Calculated properties

amorphous In-Ga-Zn oxide (In:Ga:Zn = 2:3:1), In atom (neighbours O at 2.08, 2.17, 2.19, 2.27 and 2.47 Å; nearest metal Ga at 2.97 Å; 1.94 Å from the defect) at an O vacancy with one H 2.3 Å away (charge 0; as H on metal; the missing O was bonded to 2 In and 1 Ga; the metals nearest to the vacant site are Ga at 1.6 Å, In at 1.9 Å, In at 3.3 Å, In at 3.4 Å and Ga at 3.6 Å); r2SCAN meta-GGA (remark: not checked against measurements; a learned potential made the glass; this method's Ga and In couplings were 30 to 70% too small in two measured radicals; the isotropic part lacks core polarization; this form is never the stable one in HSE06); ¹¹⁵In Fermi contact hyperfine coupling 1917 MHz; ¹¹⁵In HFCC (smallest-magnitude principal component) 1844 MHz; principal value of A(¹¹⁵In) with the second-largest magnitude 1849 MHz; ¹¹⁵In A-tensor principal value (largest by absolute value) 2057 MHz
amorphous InGaZnO4, In atom (neighbours O at 2.05, 2.11, 2.15, 2.17, 2.31 and 2.59 Å; nearest metal Zn at 3.06 Å; 5.27 Å from the defect) at an O vacancy holding one H (charge 0; as H on metal; the missing O was bonded to 1 In, 1 Ga and 1 Zn; nearest metals Ga at 1.9 Å, Zn at 1.9 Å, In at 2.5 Å, Ga at 2.6 Å and In at 2.9 Å); HSE06 on r2SCAN geometries (remark: not checked against measurements; a learned potential made the glass; it may ionize in a larger cell; this method's Ga and In couplings were 30 to 70% too small in two measured radicals; the isotropic part lacks core polarization; this form is never the stable one in HSE06); ¹¹⁵In Fermi contact hyperfine coupling 113 MHz; ¹¹⁵In HFCC (smallest-magnitude principal component) 110 MHz; principal value of A(¹¹⁵In) with the second-largest magnitude 110 MHz; ¹¹⁵In A-tensor principal value (largest by absolute value) 118 MHz